GGA-PBE run on Ag2PtH4 [I4/mmm] finished: density of states within about 0.2 eV of the Fermi level = 0.032 states/eV per atom
PBE+D3(BJ) run on trigonal S2 Se2 Ta1 W1 [P3m1] finished: density = 8.400 g/cm³, mean distance to the nearest neighbour = 2.479 Å, lattice constant a = 3.290 Å, lattice constant c = 12.38 Å, mean distance from the Ta site to its 6 nearest neighbours = 2.514 Å
GGA-PBEsol run on orthorhombic ordered Ni2Ge0.75Si0.25 [Imm2] finished: longest distance from Ni to its first shell of neighbours = 2.652 Å
GGA-PBE run on LiAg2Cd [Fm-3m] finished: density = 7.692 g/cm³, mean distance to the nearest neighbour = 2.864 Å, lattice constant a = 6.614 Å, mean distance from the Cd site to its 8 nearest neighbours = 2.864 Å
GGA-PBEsol run on orthorhombic Mg3 O7 Zr2 [Cmc2_1] finished: volume = 11.3 Å³ per atom
GLLB-SC run on hexagonal Ge1 In1 Na1 S4 [P6_3] finished: computed band gap = 2.49 eV
GGA-PBEsol run on cubic Hf3 In1 N4 [Pm-3m] finished: lowest optical phonon at the zone centre (negative if imaginary) = 122.7 cm⁻¹
HSE run on BeLa2As2Te [P-6m2] finished: computed band gap = 1.76 eV
MACE-MPA-0 (machine-learned potential) run on tetragonal ordered Ba0.5Ca0.5GeO3 [P4/mmm] finished: elastic constant C44 = 130.6 GPa
GGA-PBEsol run on As1 Ge1 Se1, two-dimensional (2D) nanosheet, +2% biaxial strain in its plane finished: computed smallest direct gap = 1.742 eV
PBE+D3(BJ) run on Mg2Cd2HgSe5 [R3m] finished: computed smallest direct gap = 0.476 eV
WC run on tetragonal Cu1 Mn1 Sb1 [I-4m2], +2% biaxial strain in the (100) plane finished: net moment = 0.00 μB per atom